Simulation summary

When the reaction Ti-O + HF → Ti-F + H-O of one molecule with one Ti-O bond in amorphous TiO2 (at one 1.78 Å bond picked for a low transition state, with the attacked Ti bonded to 5 O, and the leaving O to 2 Ti at an angle of 131° to the bond) is calculated with r2SCAN+rVV10 (remark: barely checked against measurements; a learned potential made the glass; other bonds change too; probably about 0.2 eV too low, to judge by coupled cluster on molecules; the search is unsure in glasses with a metal; the attacked bond doesn't fully break; the energy may include a settling of the glass), the transition-state energy relative to the gas-phase molecule and pristine glass is -0.21 eV.
When the reaction Ru(EtCp)(NC4H4) → Ru(NC4H4)* + EtCp* (Ru(EtCp)(NC4H4) = (ethylcyclopentadienyl)(pyrrolyl)ruthenium) on clean Cu(111) (slab cell with a surface area of 0.88 nm²) is calculated with optB88-vdW//r2SCAN+rVV10 (remark: r2SCAN+rVV10 missed its lab check on barriers; crowded by its periodic images; the saddle may be that of another motion), the E_TS − E(separated reactants) is 1.02 eV.
We ran ωB97M-V//r2SCAN+rVV10 on the reaction O-H* + AlEt3 → O-AlEt2* + C2H6 (AlEt3 = triethylaluminium) at a full inhibitor layer of (dimethylamino)trimethylsilane (bound by SiMe3(NMe2) + H* → SiC3H9* + C2H7N; 2.8 per nm²) on amorphous SiO2 with 4.1 OH per nm² (1.45 nm² cell) (remark: not checked against measurements; one patch of a glass that a learned potential made; the slab has a lower form) and found that its E_TS − E(separated reactants) is 0.87 eV, its surface reaction barrier starting from the adsorbed state is 1.66 eV, its ΔE‡ shift of the TS level by the inhibitor (inhibited − uninhibited, best site on each) is 1.74 eV, its adsorbed-product state energy with respect to the isolated reactants is -2.29 eV and its overall reaction energy, separated reactants to separated products is -2.14 eV.
When the reaction [C8H17S]* + Mo(CO)6 → [C8H17S]Mo(CO)5* + CO at a full inhibitor layer of 1-octanethiol (bound by OctSH + OH* → C8H17S* + H2O; 4.5 per nm²) on amorphous Al2O3 with 7.2 OH/nm² (slab cell with a surface area of 1.11 nm²) is calculated with rev-vdW-DF2//r2SCAN+rVV10 (remark: not checked against measurements; a higher saddle may lie on the way; an unconfirmed saddle; one patch of a glass that a learned potential made; the slab has a lower form), the E_TS − E(separated reactants) is 2.34 eV and the surface reaction barrier starting from the adsorbed state is 2.69 eV.
When the reaction Hf(NMe2)4 → C8H23HfN4* + H* (by C-H scission; Hf(NMe2)4 = tetrakis(dimethylamido)hafnium) at a full inhibitor layer of acetic acid (bound by AcOH → C2H3O2* + ½ H2; 7.6 per nm²), less one molecule per cell, on clean Ru(0001) (slab cell with a surface area of 1.57 nm²) is calculated with optB88-vdW//r2SCAN+rVV10 (remark: not checked against measurements; an unconfirmed saddle), the E_TS − E(separated reactants) is 0.33 eV, the surface reaction barrier starting from the adsorbed state is 1.12 eV and the ΔE‡ shift of the TS level by the inhibitor (inhibited − uninhibited, best site on each) is 3.05 eV.
When the reaction RuCpEt(CO)2 → RuC9H10O2* (in which the surface's Si-N bond parts; RuCpEt(CO)2 = dicarbonyl(cyclopentadienyl)(ethyl)ruthenium) at a full inhibitor layer of acetic acid (bound by AcOH + NH2* → C2H3O2* + NH3; 4.3 per nm²) on amorphous Si3N4 with 4.3 NH2 and 4.3 NH per nm² (1.16 nm² cell) is calculated with optB88-vdW//r2SCAN+rVV10 (remark: not checked against measurements; its edge-sharing tetrahedra may be unusually reactive; one patch of a glass that a learned potential made; the slab has a lower form), the E_TS − E(separated reactants) is 0.74 eV, the surface reaction barrier starting from the adsorbed state is 1.77 eV, the ΔE‡ shift of the TS level by the inhibitor (inhibited − uninhibited, best site on each) is 0.51 eV and the adsorbed-product state energy with respect to the isolated reactants is -0.56 eV.
When the reaction N-H* + HfCl4 → N-HfCl3* + HCl on amorphous Si2N2O with 1.7 NH2, 3.4 OH and 3.4 NH per nm² (1.18 nm² cell) is calculated with HSE06-D3(BJ)//r2SCAN+rVV10 (remark: r2SCAN+rVV10 missed its lab check on barriers; a lower path may exist; its edge-sharing tetrahedra may be unusually reactive; one patch of a glass that a learned potential made; the slab has a lower form), the E_TS − E(separated reactants) is -0.39 eV.
We ran r2SCAN+rVV10 on the reaction Hf(NMe2)4 → Hf(NMe2)3* + NMe2* (Hf(NMe2)4 = tetrakis(dimethylamido)hafnium) at a full inhibitor layer of methoxytrimethylsilane (bound by SiMe3(OMe) → SiC4H11O* + ½ H2; 2.7 per nm²) on clean W(110) (slab cell with a surface area of 1.48 nm²) (remark: not checked against measurements; the inhibitors move aside, over an unknown barrier) and found that its E_TS − E(separated reactants) is 1.41 eV, its surface reaction barrier starting from the adsorbed state is 2.08 eV, its ΔE‡ shift of the TS level by the inhibitor (inhibited − uninhibited, best site on each) is 5.00 eV and its adsorbed-product state energy with respect to the isolated reactants is 0.18 eV.
We ran rev-vdW-DF2//r2SCAN+rVV10 on the reaction HfCp(OMe)3 → Hf(C5H5)(OMe)2* + OMe* (with one of the surface's OH pulled off it and onto the Hf; HfCp(OMe)3 = (cyclopentadienyl)trimethoxohafnium) on hydroxylated m-ZrO2(-111) slab carrying 4.5 bridging OH per nm² (slab cell with a surface area of 1.33 nm²) (remark: r2SCAN+rVV10 missed its lab check on barriers) and found that its E_TS − E(separated reactants) is -1.82 eV.
When the reaction Si-N + CH3OH → Si-OCH3 + H-N of one molecule with one Si-N bond in amorphous SiCN:H with a hydrogen content of 39 at.% (simulation cell Si36N22C28H54) (N bound to 3 Si is displaced from Si with 2 N and 2 C ligands, at a single representative 1.72 Å bond forming Si–N–Si angles of 113° and 121°) is calculated with r2SCAN+rVV10 (remark: barely checked against measurements; the glass is a bond-switching model; probably about 0.2 eV too low, to judge by coupled cluster on molecules; the attacked bond doesn't fully break), the transition-state energy relative to the gas-phase molecule and pristine glass is 1.62 eV and the reaction barrier measured from the molecule's most stable state beside the bond is 2.21 eV.
When the reaction MoO2Cl2 → MoO2Cl2* (between the inhibitors) at a full inhibitor layer of butanal (bound by butanal → C4H7O* + ½ H2; 5.9 per nm²) on bare Mo(110) (1.54 nm² cell) is calculated with rev-vdW-DF2//r2SCAN+rVV10 (remark: not checked against measurements; the top may be a constrained point on the way into the layer), the E_TS − E(separated reactants) is 0.76 eV.
We ran r2SCAN on r2SCAN+rVV10 geometries on the reaction Si-N + H2O → Si-OH + H-N of one molecule with one Si-N bond in amorphous SiCN:H with a hydrogen content of 21 at.% (simulation cell Si46N32C26H28) (at one 1.79 Å bond picked for a low transition state and for a low product, with the attacked Si bonded to 1 H and 3 N, and the leaving N to 3 Si at angles of 89° and 120° to the bond) (remark: barely checked against measurements; the glass is a bond-switching model; this glass's gap and easiest reactions may be those of defects; probably about 0.2 eV too low, to judge by coupled cluster on molecules; the highest of 2 saddles) and found that its transition-state energy relative to the gas-phase molecule and pristine glass is 0.51 eV and its reaction barrier measured from the molecule's most stable state beside the bond is 1.00 eV.
We ran r2SCAN on r2SCAN+rVV10 geometries on the reaction Si-Si + H2 → Si-H + H-Si of one molecule with one Si-Si bond in amorphous Si:H at 10 at.% H concentration (cell composition H12Si108) (site-averaged over 3 representative bonds) (remark: barely checked against measurements; a learned potential made the glass; some cells of the glass have a lower form; probably about 0.2 eV too low, to judge by coupled cluster on molecules) and found that its transition-state energy relative to the gas-phase molecule and pristine glass is 2.14 eV.
When the reaction [C4H9O3P]H* + Hf(NEtMe)4 → [C4H9O3P]Hf(NEtMe)3* + HNEtMe (Hf(NEtMe)4 = tetrakis(ethylmethylamido)hafnium) at a full inhibitor layer of butylphosphonic acid (bound by BuPO3H2 + OH* → PC4H10O3* + H2O; 3.3 per nm²), less one molecule per cell, on amorphous HfO2 with 6.7 OH per nm² (1.19 nm² cell) is calculated with optB88-vdW//r2SCAN+rVV10 (remark: not checked against measurements; an unconfirmed saddle; one patch of a glass that a learned potential made), the E_TS − E(separated reactants) is -1.06 eV and the surface reaction barrier starting from the adsorbed state is 0.64 eV.
We ran rev-vdW-DF2//r2SCAN+rVV10 on the reaction [C6H5S]* + Ru(EtCp)2 → EtCp* + [C6H5S]Ru(EtCp) (Ru(EtCp)2 = bis(ethylcyclopentadienyl)ruthenium) at a full inhibitor layer of benzenethiol (bound by PhSH → C6H5S* + ½ H2; 2.8 per nm²) on clean TiN(100) (slab cell with a surface area of 1.78 nm²) (remark: not checked against measurements; from a constrained structure, not a true saddle; the constraint may raise the top; the products lie above the transition state) and found that its E_TS − E(separated reactants) is 2.11 eV.
When the reaction [C5H7O2]* + Ru(tmm)(CO)3 → [C5H7O2]Ru(tmm)(CO)2* + CO (Ru(tmm)(CO)3 = tricarbonyl(trimethylenemethane)ruthenium) at a full inhibitor layer of acetylacetone (enol) (bound by Hacac + OH* → C5H7O2* + H2O; 3.1 per nm²), less one molecule per cell, on amorphous Ta2O5 with 4.7 OH/nm² (slab cell with a surface area of 1.27 nm²) is calculated with ωB97M-V//r2SCAN+rVV10 (remark: not checked against measurements; one patch of a glass that a learned potential made; the slab has a lower form), the E_TS − E(separated reactants) is 0.75 eV, the surface reaction barrier starting from the adsorbed state is 1.63 eV, the adsorbed-product state energy with respect to the isolated reactants is 0.17 eV and the overall reaction energy, separated reactants to separated products is 0.42 eV.